DFT results

When VRh₂Be (211) (Fm3̄m, No. 225) is calculated with DFT (r2SCAN), the surface energy is 2.29 J/m2.

When Zr2Zn (I4/mmm) is calculated with r2SCAN+rVV10, the magnetic moment is 0.00 μB/atom.